Calculated properties

r2SCAN+rVV10 predicts that AuRb2Cl [Cmcm] has an average Bader volume of Rb of 29.3 Å3, an average Bader volume of Au of 40.6 Å3 and an average Bader volume of Cl of 40.5 Å3.

r2SCAN+rVV10 predicts that MgCaSr2Se4 [P2/m] has an abs(CQ) for Mg of 0.713 MHz and a frequency of the uppermost Mg NQR line of 0.197 MHz.

r2SCAN+rVV10 predicts that PuRbGeTe3 [P21/m] has a me*[010] of 0.63 m0, an effective electron mass at 4° to the a direction of 5.1 m0 and a conduction-band effective mass at 4° from the normal to the (001) plane of 42 m0.

HSE gives CoNiCa2Si4O12 [C2] a calculated smallest valence-to-conduction band separation at the same k-point of 4.89 eV.

r²SCAN predicts that Au3V12Si [Pmmm] has a mean Bader charge on vanadium atoms of 0.63 e, a mean Bader charge on gold atoms of -2.03 e and a mean Bader charge on silicon atoms of -1.45 e.

r²SCAN predicts that Ac2YK3O6 [C2/m] has a mean Bader charge on potassium atoms of 0.81 e, a mean Bader charge on yttrium atoms of 2.17 e, a mean Bader charge on actinium atoms of 2.16 e and a mean Bader charge on oxygen atoms of -1.49 e.

r2SCAN+U+rVV10 predicts that TiCu2KCl8 [P-1] has a hull distance of 46 meV/atom and a calculated density of 2.81 g cm⁻³.

r2SCAN+U gives CoCu6O8 [Fm-3m] a heat of formation of -0.76 eV atom⁻¹.

HSE predicts that Hg2RbFr3F9 [P-3m1] has a calculated single-spin-channel band gap of 4.32 eV.

r²SCAN gives Bi2Ru2Y7 [Imm2] a N(EF) including spin-orbit coupling of 0.59 per eV per atom.

r2SCAN+rVV10 predicts that ReCuCl6 [C2/m] has a nearest-neighbour Cu–Cl distance of 2.34 Å and a nearest-neighbour Re–Cl distance of 2.34 Å.

r2SCAN+U gives VLi2F5 [C2/c] a bandgap pressure coefficient αP of -6.5 meV/GPa, a calculated band gap volume deformation potential of 0.38 eV, a calculated direct-gap volume deformation potential aV of 0.38 eV, a d ln M/d ln V of 0.04 and a K of 58.0 GPa.

r²SCAN predicts that MgNi6In8 [R-3] has a resistivity–mean free path product along the worst axis of 18.5 ×10⁻¹⁶ Ω m².

r²SCAN predicts that YAu3Ga2 [C2/m] has a C11 of 144 GPa, a C12 of 92.5 GPa, a C13 of 77.7 GPa, a C22 of 154 GPa, a C23 of 74.4 GPa and a C33 of 182 GPa.

r²SCAN predicts that VNiSb2 [Pnma] has a V-projected spin moment magnitude from a calculation with spin-orbit coupling of 2.08 Bohr magnetons.

r2SCAN shifted to the HSE06 gap gives K2ScCO7P [P21/m] a direct optical absorption onset E_onset at 1 μm⁻¹ of 6.58 eV, a calculated E_onset − Eg of 0.05 eV, a direct optical absorption onset E_onset at 10 μm⁻¹ of 7.14 eV, a coefficient of direct absorption for 589 nm light of 0.00 per μm and a maximum theoretical PV efficiency for a 0.5-micrometer-thick absorber (direct absorption only) of 0.0 %.